Relaxed structures from a DFT study of a regular Ge-Ge bond near the interface of nitrided GeO2 on Ge(001)

They can include metastable forms and reference structures, such as a clean host or a free molecule. Learned potentials proposed many of the starting structures, and made any amorphous part.

A periodic cell (Ge250H8N16O112, charge +1, net moment 1 μB), relaxed in HSE06:
386
Lattice="11.3532 11.3532 0 -11.3532 11.3532 0 0.4159 -0.037 28.0251" pbc="T T T"
O 0.115 6.224 0.214
O 5.553 11.37 0.164
O -5.725 16.793 0.18
O 5.712 16.783 0.199
O -0.617 17.177 0.165
O -5.612 11.538 0.3
Ge -4.443 17.902 0.746
Ge -4.368 6.529 0.783
Ge 4.518 10.051 0.76
Ge 1.21 12.33 0.84
Ge -1.245 15.634 0.823
Ge 1.776 18.442 0.782
Ge -6.726 10.133 0.885
Ge -0.673 10.611 0.922
Ge -10.189 12.29 0.872
Ge 4.415 4.419 0.981
Ge 1.48 7.099 1.012
Ge 4.53 15.737 1.034
Ge -0.679 21.893 0.968
Ge -1.779 3.557 1.067
Ge -4.266 12.709 1.153
Ge 7.737 13.256 1.205
Ge -5.393 8.448 2.091
Ge 5.875 8.451 2.05
Ge 0.264 14.208 2.149
Ge 0.254 19.93 2.131
Ge 0.172 2.725 2.242
Ge 2.967 11.292 2.231
Ge -2.696 5.524 2.256
Ge 0.157 8.707 2.252
Ge -8.407 11.307 2.268
Ge -2.523 11.415 2.302
Ge 8.817 11.384 2.315
Ge -2.818 16.867 2.265
Ge 2.915 5.693 2.381
Ge -5.669 14.213 2.421
Ge 5.854 14.187 2.39
Ge 3.032 17.073 2.376
Ge -1.285 7.122 3.549
Ge 7.323 9.851 3.534
Ge -1.264 18.436 3.49
Ge 4.426 7.158 3.637
Ge -4.007 9.882 3.586
Ge 1.534 4.184 3.683
Ge -6.852 7.168 3.678
Ge -9.744 9.859 3.735
Ge -7.044 12.721 3.749
Ge 4.4 12.711 3.659
Ge -1.223 12.933 3.7
Ge 1.63 15.575 3.674
Ge -1.2 1.407 3.817
Ge -4.106 4.262 3.82
Ge 1.615 9.941 3.759
Ge -4.161 15.566 3.806
Ge 0.122 5.678 5.027
Ge -5.491 11.292 5.03
Ge 5.878 11.27 5.003
Ge 0.145 17.02 4.995
Ge -2.648 19.821 5.019
Ge 5.79 5.721 5.113
Ge -8.296 8.498 5.133
Ge -2.648 8.495 5.081
Ge 3.032 8.512 5.133
Ge 0.174 11.42 5.085
Ge 3.017 14.152 5.105
Ge -2.656 2.828 5.172
Ge -5.497 5.735 5.153
Ge -11.141 11.313 5.157
Ge -8.428 14.16 5.163
Ge -2.677 14.205 5.18
Ge -1.252 4.284 6.532
Ge 1.582 7.051 6.475
Ge -6.893 9.922 6.529
Ge 4.466 9.925 6.51
Ge -1.231 9.955 6.48
Ge -4.096 12.718 6.499
Ge 7.261 12.708 6.485
Ge 1.583 12.78 6.545
Ge -6.97 15.614 6.51
Ge 4.421 15.612 6.502
Ge -1.241 15.655 6.517
Ge 1.592 18.394 6.466
Ge -4.086 18.462 6.494
Ge -1.247 21.238 6.495
Ge -4.074 7.133 6.551
Ge -9.794 12.74 6.602
Ge -2.657 5.701 7.939
Ge 0.187 8.505 7.884
Ge -8.323 11.328 7.946
Ge -2.663 11.337 7.935
Ge 3.02 11.334 7.913
Ge 8.687 11.319 7.922
Ge -5.524 14.174 7.886
Ge 0.157 14.207 7.947
Ge 5.843 14.161 7.885
Ge 2.991 17 7.939
Ge -2.67 17.055 7.918
Ge 0.185 19.821 7.894
Ge 0.141 2.846 7.971
Ge 2.979 5.66 7.953
Ge -5.501 8.519 7.981
Ge 5.853 8.505 7.95
Ge -4.101 4.255 9.289
Ge -1.229 7.115 9.334
Ge -9.744 9.874 9.329
Ge 1.618 9.889 9.325
Ge -6.924 12.764 9.332
Ge 4.422 12.76 9.317
Ge -4.103 15.614 9.285
Ge -1.239 18.449 9.337
Ge -1.284 1.413 9.379
Ge 1.576 4.241 9.382
Ge -6.943 7.075 9.374
Ge 4.414 7.082 9.371
Ge -4.069 9.938 9.37
Ge 7.277 9.924 9.354
Ge -1.267 12.781 9.373
Ge 1.582 15.595 9.375
Ge 0.186 11.299 10.726
Ge 5.84 11.354 10.737
Ge 0.182 22.649 10.725
Ge -2.725 2.887 10.764
Ge 0.169 5.698 10.766
Ge -2.65 8.508 10.763
Ge 3.006 8.498 10.823
Ge -5.504 11.365 10.75
Ge 3.009 14.147 10.756
Ge -8.343 14.153 10.762
Ge -2.718 14.247 10.756
Ge -5.499 16.994 10.76
Ge 0.168 17.04 10.765
Ge 5.854 16.987 10.761
Ge 3.001 19.843 10.825
Ge -2.656 19.857 10.757
Ge -9.742 12.687 12.147
Ge -1.301 4.332 12.166
Ge -4.066 7.075 12.16
Ge 1.569 7.064 12.243
Ge -6.877 9.935 12.191
Ge -1.22 9.899 12.178
Ge 4.477 9.934 12.2
Ge 1.613 12.685 12.151
Ge -4.163 12.841 12.159
Ge 7.177 12.83 12.156
Ge 4.437 15.55 12.169
Ge -6.914 15.557 12.17
Ge -1.3 15.686 12.17
Ge -4.069 18.431 12.163
Ge 1.567 18.41 12.245
Ge -1.227 21.249 12.172
Ge 0.112 2.791 13.413
Ge -2.687 11.413 13.438
Ge 8.661 11.408 13.436
Ge 0.113 14.144 13.412
Ge 3.033 5.588 13.585
Ge -5.455 8.484 13.596
Ge 5.899 8.482 13.609
Ge -8.277 11.337 13.631
Ge 3.072 11.332 13.64
Ge 3.037 16.937 13.588
Ge -2.675 5.759 13.686
Ge 0.121 8.456 13.686
Ge -5.588 14.164 13.703
Ge 5.754 14.151 13.706
Ge -2.674 17.117 13.686
Ge 0.116 19.811 13.676
Ge 1.522 4.099 14.848
Ge -4.025 10.028 14.898
Ge 7.336 10.027 14.91
Ge -1.315 12.814 14.859
Ge 10.039 12.806 14.858
Ge 1.523 15.45 14.851
Ge 4.456 7.034 14.982
Ge 1.641 9.884 14.986
Ge -4.08 15.599 14.999
Ge 7.269 15.589 14.992
Ge 4.467 18.391 14.979
Ge 1.641 21.24 14.967
Ge -6.984 12.732 15.233
Ge 4.358 12.726 15.249
Ge -1.378 7.209 15.285
Ge -1.377 18.57 15.279
Ge 0.207 0.074 16.147
Ge 0.195 11.431 16.148
Ge 0.334 5.695 16.23
Ge 0.335 17.06 16.214
Ge -2.635 2.864 16.341
Ge 2.76 8.128 16.337
Ge -2.631 14.225 16.346
Ge 2.758 19.487 16.316
Ge -5.341 5.784 16.405
Ge 6.005 5.79 16.409
Ge 2.508 2.551 16.503
Ge -2.328 9.271 16.508
Ge 9.043 9.278 16.519
Ge -5.391 11.281 16.484
Ge 5.959 11.271 16.495
Ge 2.488 13.897 16.519
O 1.66 18.15 16.549
O 1.652 6.796 16.56
O -4.128 6.997 16.925
O 7.178 7.055 16.893
N 1.236 1.307 17.169
H -1.707 3.712 17.205
N -0.912 10.299 17.163
N 10.472 10.288 17.177
N 1.211 12.66 17.187
H -1.702 15.071 17.211
O -6.385 10.195 17.478
O 4.992 10.164 17.489
O 0.169 16.144 17.744
O 0.181 4.758 17.757
Ge -4.126 12.947 17.77
Ge 7.219 12.948 17.77
O 5.317 16.603 17.938
N 2.942 3.61 18.007
O 5.366 5.242 17.965
O 3.208 8.211 18.034
O 5.689 13.839 18.029
N 2.913 14.946 18.033
O 3.176 19.594 18.017
N -3.284 9.383 18.122
N 8.09 9.384 18.134
O -5.658 13.823 18.05
Ge -4.044 7.775 18.506
Ge 7.321 7.776 18.496
Ge -6.674 15.12 18.599
Ge 4.661 15.124 18.589
Ge -6.822 9.033 18.707
Ge 4.553 9.016 18.732
Ge 1.538 4.457 18.841
Ge -0.273 9.618 18.759
O 1.359 10.227 18.762
O -9.981 10.257 18.805
Ge -9.811 12.001 18.823
Ge 1.551 11.97 18.824
Ge 1.499 15.802 18.844
Ge -0.252 20.978 18.788
O -0.189 7.88 18.866
O -0.142 19.246 18.939
O -5.631 7.865 19.172
O 5.758 7.867 19.217
O 3.208 12.268 19.25
O -8.167 12.309 19.291
N -3.187 12.473 19.32
N 8.17 12.482 19.319
O -2.968 18.131 19.404
O -3.018 6.856 19.528
Ge -2.935 10.621 19.487
Ge 8.428 10.628 19.497
O 1.852 6.003 19.579
O 1.835 17.314 19.642
O -2.834 4.028 19.813
O -2.785 15.352 19.843
O -1.322 10.214 20.034
O 0.404 0.985 20.089
O 10.039 10.221 20.051
O 0.952 3.611 20.239
Ge 0.453 6.878 20.152
O -7.238 9.705 20.246
O 0.477 12.269 20.154
O 0.769 14.943 20.164
Ge 0.464 18.227 20.228
O 4.127 9.706 20.261
O -6.562 15.116 20.348
O 4.806 15.134 20.333
Ge -2.513 5.585 20.565
Ge -7.47 11.361 20.586
Ge 3.905 11.369 20.579
Ge -2.919 13.777 20.638
Ge 8.438 13.803 20.618
Ge -2.515 16.937 20.553
O -4.116 10.116 20.651
O 7.251 10.115 20.661
O -0.807 5.848 20.812
O -5.985 12.21 20.848
O 5.385 12.233 20.823
O -0.835 17.255 20.901
Ge 0.261 2.334 21.162
Ge 0.249 13.65 21.168
O 1.089 7.869 21.424
Ge -5.988 13.861 21.424
Ge 5.387 13.881 21.409
O 1.157 19.178 21.506
O -1.438 2.393 21.572
O -1.448 13.647 21.598
O -4.276 14.011 21.766
O 7.094 14.025 21.761
O -8.494 11.432 21.98
O 2.887 11.475 21.974
O -3.484 17.049 22.011
O -3.38 5.675 22.088
Ge -4.058 9.982 22.378
Ge 7.33 9.993 22.391
O 1.205 2.242 22.643
O -3.177 8.482 22.603
O 8.175 8.465 22.621
O 1.238 13.65 22.624
O -7.172 13.886 22.74
O 4.209 13.936 22.72
O 5.602 7.401 22.88
Ge 7.309 7.017 22.991
O -5.685 7.26 22.972
H -5.447 10.034 22.967
H 5.951 10.087 22.993
O 8.411 11.229 23.038
Ge -8.596 12.86 22.975
Ge 2.791 12.911 22.958
Ge -3.946 7.002 23.058
Ge 1.444 7.451 23.065
O -3.03 11.257 23.057
Ge 1.52 18.832 23.156
O 1.565 5.684 23.281
O 2.977 8.132 23.542
O 1.662 17.096 23.51
O 3.056 19.539 23.6
O 0.134 8.284 23.888
O 0.201 19.626 23.984
Ge -6.849 7.447 24.249
Ge 4.422 7.361 24.161
O 4.141 5.667 24.514
O -8.478 12.213 24.583
O 2.938 12.286 24.569
Ge 2.486 5.152 24.7
O -3.667 6.783 24.743
O -3.905 18.035 24.68
Ge -2.757 11.341 24.773
Ge 8.626 11.341 24.766
O 4.15 17.219 24.907
Ge 2.533 16.571 24.953
O 2.59 3.48 25.212
Ge -0.272 9.359 25.189
O 0.465 10.952 25.181
O 9.448 12.833 25.162
H 7.226 15.378 25.178
O 9.374 9.827 25.277
O -1.952 9.866 25.256
O -1.986 12.829 25.265
O 2.726 14.875 25.293
H -4.249 15.303 25.343
Ge -0.32 20.633 25.297
O 0.442 22.209 25.319
O 6.988 11.316 25.436
O -4.403 11.282 25.477
O -1.169 17.26 25.458
N -3.203 4.149 25.565
O 4.867 8.189 25.642
O -6.298 8.472 25.563
N -3.288 15.466 25.61
O -1.006 5.891 25.66
Ge -9.34 11.358 25.832
Ge 2.037 11.406 25.771
Ge -2.894 17.202 25.79
Ge -2.745 5.853 25.868
O 1.791 6.216 25.879
O 2.65 9.826 26.13
O -6.457 13.151 26.147
O 5.048 13.234 26.175
O 1.65 17.38 26.231
O -8.675 9.814 26.285
Ge 8.928 14.067 26.318
Ge -2.482 14.078 26.41
Ge -8.024 13.921 26.546
Ge 0.257 6.635 26.569
O 0.031 8.378 26.609
Ge 3.473 13.907 26.59
Ge 0.005 17.834 26.596
Ge -5.038 12.345 26.686
O -0.093 19.584 26.7
Ge 6.385 12.269 26.777
Ge 3.877 8.87 26.928
Ge -7.226 9.07 26.926
N -9.181 12.618 27.142
N 2.246 12.617 27.121
O -1.128 3.39 27.301
O -3.005 6.763 27.348
O -3.091 18.097 27.289
N 7.776 13.203 27.424
O -1.149 14.578 27.412
N -3.737 13.316 27.464
H -0.868 10.313 27.581
H 10.507 10.324 27.601
O 3.707 3.701 27.811
O 3.073 7.602 27.84
O 3.758 15.004 27.922
O 3.622 19.129 28.008
